Calculated properties

At the r2SCAN+rVV10 with HSE06 band edges level, Mn on Ge's site in Ge4Se3S (P-1) (an ordered alloy, on the 2i site with 1 S + 2 Se neighbours at a mean 2.53 Å) (remark: a further charge may be stable; this method missed its lab check) shows an only stable charge state of 0.00 e.

At the r2SCAN with HSE06 band edges level, a Cd_Mg center in MgZn3Se4 (magnesium zinc selenide) (P-43m) (ordered phase of the alloy) shows an only stable charge state of 0.00 e.

According to DD-RSH-CAM, a Bi_P center in Ga3AlP4 (gallium aluminum phosphide) (P-43m) (ordered phase of the alloy) has an only stable charge state of 0.00 e.

According to r2SCAN with HSE06 band edges, a Ga_In center in InAl3As4 (indium aluminum arsenide) (P-43m) (ordered phase of the alloy) has an only stable charge state of 0.00 e.